First-principles data

rhombohedral GaCd$_2$Cu$_3$ (space group No. 166) was studied in r2SCAN, where its formation energy equals -0.08 eV/atom. cubic Ta$_8$C$_7$ (space group No. 225) was studied in r2SCAN, where its formation energy equals -0.67 eV/atom. tetragonal TaCu$_5$La$_2$Ba$_4$O$_{14}$ (space group No. 127) was studied in PBEsol, where its calculated band gap equals 0.00 eV. Within r2SCAN+U+rVV10, monoclinic Cu$_6$KO$_8$ (space group No. 12) is found to have a calculated band gap of 0.54 eV.